melilite-type Ba$_{2}$CuGe$_{2}$O$_{7}$ by PBEsol → magnetization M 0.1 Bohr magnetons per atom
NiMoO$_{4}$(110) surface (Cmcm, no. 63), 4.7 Å film by r2SCAN → magnetization M 0.3 Bohr magnetons per atom
Co6Pd (I4/mmm), (100) surface, 6.3 Å film by r2SCAN+rVV10 → magnetization M 1.7 Bohr magnetons per atom
VCdI4 (C2/m), sheet, 1 layer by v2-sregTM → magnetization M 0.5 Bohr magnetons per atom
Y$_{6}$MnSn$_{2}$, (10-10) film, about 14 Å thick (on the ordered crystal's own axes), with Pb for the outermost Sn by HSE06 → magnetization M 0.0 Bohr magnetons per atom
FeCoPtNi (R3m), (11-20) surface, 7.8 Å film by HSE06 (remark: doubtful: the run may have ended in a false, metastable or unconverged electronic or spin state) → magnetization M 1.6 Bohr magnetons per atom
LaVNiP$_{2}$(100) surface (I$\bar{4}$m2, no. 119), 5.7 Å film by PBEsol → magnetization M 0.3 Bohr magnetons per atom
HCoOCl(11$\bar{2}$0) surface (P6$_{3}$mc, no. 186), 6.6 Å film by PBEsol → magnetization M 0.8 Bohr magnetons per atom
InNiO$_{3}$(11$\bar{2}$0) surface (R3c, no. 161), 5.2 Å film by r2SCAN → magnetization M 0.2 Bohr magnetons per atom
KMnF3 (I4/mcm) by PBEsol (remark: not the ground state) → magnetization M 1.0 Bohr magnetons per atom
NdTlSe2 (R-3m) by PBEsol (remark: not the ground state) → magnetization M 0.8 Bohr magnetons per atom
TiVAl$_{2}$, (100) film, about 8 Å thick ({110} on the underlying tetragonal axes), with In for the outermost Al by r2SCAN (remark: doubtful) → magnetization M 0.1 Bohr magnetons per atom
HfV2SnS8 (Pm), sheet, 2 layers by r2SCAN → magnetization M 0.2 Bohr magnetons per atom
Co$_{2}$Ni$_{3}$(101) surface (I4/mmm, no. 139), 9.7 Å film by r2SCAN+rVV10 → magnetization M 1.2 Bohr magnetons per atom
CrCoP (Pnma, no. 62) by HLE17 → magnetization M 1.2 Bohr magnetons per atom
Ni$_{5}$O$_{8}$ (C2/m, no. 12) by PBEsol+SOC (remark: not the ground state) → magnetization M 0.3 Bohr magnetons per atom